Computed values

gas-phase dissociative electron attachment e⁻ + Sn(vinyl)3 → Sn(vinyl)2 + C2H3⁻ | B2GP-PLYP-D3(BJ)//ωB97X-D3(BJ) (remark: not checked against measurements) | thermochemical threshold energy at 0 K: 1.20 eV
gas-phase dissociative electron attachment e⁻ + GaH2(SiMe3) → GaH(SiMe3) + H⁻ | PBE0-D3(BJ)//ωB97X-D3(BJ) (remark: not checked against measurements) | thermochemical threshold energy at 0 K: 2.57 eV
the gas-phase ion-pair formation e⁻ + GaH2(OEt) → GaH2⁻ + OEt⁺ (rearranged) + e⁻ | PBE0-D3(BJ)//ωB97X-D3(BJ) (remark: not checked against measurements) | thermochemical threshold energy at 0 K: 9.07 eV
reaction Sn(SiCl3)Cl3(g) + e⁻ → Sn(SiCl3)Cl2⁻(g) + Cl(g) | PBE0-D3(BJ)//ωB97X-D3(BJ) (remark: not checked against measurements) | thermochemical threshold energy at 0 K: -0.22 eV
the gas-phase dissociative electron attachment e⁻ + SiH2(PMe3) → SiH(PMe3) + H⁻ | r²SCAN-D4//ωB97X-D3(BJ) (remark: not checked against measurements) | thermochemical threshold energy at 0 K: 2.41 eV
the gas-phase dissociative electron attachment e⁻ + S(NH2)2 → H2NS + NH2⁻ | r²SCAN-D4//ωB97X-D3(BJ) (remark: not checked against measurements) | thermochemical threshold energy at 0 K: 1.80 eV
the gas-phase ion-pair formation e⁻ + Hnacnac → nacnac⁺ (rearranged) + H⁻ + e⁻, parent molecule: N,N'-dimethyl-2,4-pentanediimine (enamine), nacnac: the neutral radical of the N,N'-dimethyl-2,4-pentanediiminato ligand | r²SCAN-D4//ωB97X-D3(BJ) (remark: not checked against measurements) | thermochemical threshold energy at 0 K: 7.61 eV
gas-phase dissociative ionization e⁻ + InMe2(vinyl) → InMe(vinyl)⁺ + CH3 + 2 e⁻ | r²SCAN-D4//ωB97X-D3(BJ) (remark: not checked against measurements) | thermochemical threshold energy at 0 K: 8.40 eV
gas-phase DI channel e⁻ + WOS → 2e⁻ + WS⁺ + O | r²SCAN-D4//ωB97X-D3(BJ) (remark: not checked against measurements; a ground state's spin is unsure) | thermochemical threshold energy at 0 K: 14.75 eV
gas-phase EI fragmentation pathway SiHBrI2 + e⁻ → SiHI2 + Br⁺ + 2e⁻ | PBE0-D3(BJ)//ωB97X-D3(BJ) (remark: not checked against measurements) | thermochemical threshold energy at 0 K: 15.43 eV
the gas-phase dissociative electron attachment e⁻ + Hthd → thd⁻ + H, parent molecule: 2,2,6,6-tetramethyl-3,5-heptanedione (enol), thd: the neutral radical of the 2,2,6,6-tetramethyl-3,5-heptanedionato ligand | PBE0-D3(BJ)//ωB97X-D3(BJ) (remark: not checked against measurements) | thermochemical threshold energy at 0 K: 1.33 eV
gas-phase dissociative ionization e⁻ + GaMe(NMe3) → Ga(NMe3)⁺ + CH3 + 2 e⁻ | r²SCAN-D4//ωB97X-D3(BJ) (remark: not checked against measurements) | thermochemical threshold energy at 0 K: 7.27 eV